We ran DFT (r2SCAN) on orthorhombic NiLa2Sb (Amm2) and found that its density of states within about 0.2 eV of the Fermi level is 0.886 states/eV per atom and its mean Fermi velocity is 2.231 10⁵ m/s.
We ran PET-OMat-S (machine-learned potential) on Co3IrGeSi3 (R3) and found that its shear modulus (Hill average) is 83.88 GPa, its Young's modulus (Hill average) is 220.9 GPa, its elastic constant C11 is 309.4 GPa, its elastic constant C12 is 146.7 GPa, its elastic constant C13 is 137.0 GPa and its elastic constant C33 is 352.4 GPa.
We ran DFT-PBEsol on rhombohedral VMo4ZrN6 (R3) and found that its bulk modulus is 346 GPa.
When MoZn2Al (P4/mmm) is calculated with HISS+SOC, the lowest optical phonon at the zone centre (negative if imaginary) is 175.5 cm⁻¹.